DFT results

otherwise H-covered Si(001)-2×1, reaction SiH3* → SiH* + H2(g) (elimination from an adsorbed fragment; the group's H leaves with one of its own H atoms) at the two atoms of one dimer (Si-SiH3 and Si-H), 2.36 nm² cell
functional: transition-state theory on rev-vdW-DF2//r²SCAN+rVV10
remark: not checked against measurements
log10 of the rate constant of crossing the barrier in s⁻¹ (400 °C): -1.2
log10 of the rate constant of crossing the barrier in s⁻¹ (600 °C): 2.1
log10 of the rate constant of crossing the barrier in s⁻¹ (800 °C): 4.2
log10 of the rate constant of crossing the barrier in s⁻¹ (1000 °C): 5.7